At the SOGGA level, Ba2CuGe2O7(100) (P-42_1m) (film 8.5 angstroms in thickness) shows an electron affinity of 3.6 eV.
At the DFT (r2SCAN) level, a (11-20) film of BaMoF6 (about 11 Å thick (on the ordered crystal's own axes)) shows an electron affinity of 5.4 eV.
At the DFT (r2SCAN) level, Sr2VN3(001) (C2/c) (film 18.3 angstroms in thickness) shows an electron affinity of 2.1 eV.
At the DFT (r2SCAN) level, the (010) surface of Ge2Si5C (Cm) (9.2 Å film) shows an electron affinity of 4.7 eV.
According to DFT (r2SCAN), CoRhF6(11-20) (R-3) (film 9.9 angstroms in thickness) has an electron affinity of 7.6 eV.
At the optB86b-vdW level, a sheet of PdSeO3 (C2/m) (1 layer thick) shows an electron affinity of 4.7 eV.
According to r2SCAN+D4, a sheet of CuS2C2O6F6 (P-1) (1 layer thick) has an electron affinity of 5.9 eV.
At the hybrid DFT (HSE06) level, LiBaGaP2(110) (C2/m) (film 7.6 angstroms in thickness) shows an electron affinity of 2.8 eV.
At the hybrid DFT (HSE06) level, a sheet of PbSnSe2 (R3m) (1 layer thick) (remark: doubtful) shows an electron affinity of 4.9 eV.
According to DFT (PBEsol), Ga5As4Sb(100) (I-4m2) (film 8.1 angstroms in thickness) has an electron affinity of 4.0 eV.
At the DFT (r2SCAN) level, the (110) surface of La2PtN2 (I4/mmm) (10.5 Å film) shows an electron affinity of 2.6 eV.
At the hybrid DFT (HSE06) level, Na4LiI5(100) (Immm) (film 6.7 angstroms in thickness) shows an electron affinity of 2.2 eV.